DFT results

Q: What does PBEsol give for In4PNSb2 (Amm2)?
A: The polycrystalline transverse sound velocity is 1.472 km s⁻¹ and the Debye characteristic temperature from elastic data is 166.2 K.

Q: What does HSE06 give for Mo2IrNi (Pmm2)?
A: The polycrystalline transverse sound velocity is 3.215 km s⁻¹ and the Debye characteristic temperature from elastic data is 446.6 K.

Task: estimate the PBEsol result for B4NP3 (P3m1).
Answer: polycrystalline transverse sound velocity 6.767 km s⁻¹ and Debye characteristic temperature from elastic data 1027 K

Task: estimate the PBEsol result for InGa2AlSb4 (Pmm2).
Answer: polycrystalline transverse sound velocity 2.269 km s⁻¹ and Debye characteristic temperature from elastic data 241.6 K

Q: What does PBEsol give for MgGa2TeSe3 (P1)?
A: The polycrystalline transverse sound velocity is 1.943 km s⁻¹ and the Debye characteristic temperature from elastic data is 215.8 K.

Q: What does PBEsol give for Sb2SeSTe (Cc)?
A: The polycrystalline transverse sound velocity is 1.369 km s⁻¹ and the Debye characteristic temperature from elastic data is 147.1 K.

Task: estimate the PBEsol result for LaAsS2 (Cm).
Answer: polycrystalline transverse sound velocity 1.821 km s⁻¹ and Debye characteristic temperature from elastic data 197.1 K

Task: estimate the SevenNet-0 (machine-learned potential) result for Ir2CrGaO8 (Immm).
Answer: polycrystalline transverse sound velocity 2.987 km s⁻¹ and Debye characteristic temperature from elastic data 450.6 K

Q: What does PBEsol give for Ag2GeS2Te (Cmc2_1)?
A: The polycrystalline transverse sound velocity is 1.706 km s⁻¹ and the Debye characteristic temperature from elastic data is 197.8 K.

Q: What does PBEsol give for KNaTl2Cl4 (P2/m)?
A: The polycrystalline transverse sound velocity is 1.463 km s⁻¹ and the Debye characteristic temperature from elastic data is 158.6 K.

Task: estimate the PET-OMAD-S (machine-learned potential) result for Cu2Ag2In (Cm) (remark: doubtful: it relaxed to a cell whose proportions differ from the given one's by over 8%).
Answer: polycrystalline transverse sound velocity 1.415 km s⁻¹ and Debye characteristic temperature from elastic data 192.2 K

Q: What does r2SCAN give for MgCd2Zn2O5 (Imm2)?
A: The polycrystalline transverse sound velocity is 2.217 km s⁻¹ and the Debye characteristic temperature from elastic data is 314.2 K.

Task: estimate the SevenNet-l3i5+D3(BJ) (machine-learned potential) result for KRbIn2As2O (Cm).
Answer: polycrystalline transverse sound velocity 1.602 km s⁻¹ and Debye characteristic temperature from elastic data 178.5 K

Q: What does r2SCAN give for Ba2Au2Ag2SnGe3 (C2)?
A: The polycrystalline transverse sound velocity is 1.971 km s⁻¹ and the Debye characteristic temperature from elastic data is 227.4 K.

Q: What does PBEsol give for AcLaTl2S4 (P2/m)?
A: The polycrystalline transverse sound velocity is 1.831 km s⁻¹ and the Debye characteristic temperature from elastic data is 197.9 K.

Q: What does r2SCAN give for Ru3PtNi2 (P3m1)?
A: The polycrystalline transverse sound velocity is 3.003 km s⁻¹ and the Debye characteristic temperature from elastic data is 424.3 K.